Computed values

## NaAgBeSiS₄ (space group Pc), P(S)
the study of a defect (r²SCAN, against HSE06's band edges) results
E_form (mid-gap Fermi level, growth conditions favoring the defect): 1.63 eV

## HfZrO₂S₂ (space group P2₁), Te(S)
the study of a defect (r²SCAN, against HSE06's band edges) results
E_form (mid-gap Fermi level, growth conditions favoring the defect): 1.31 eV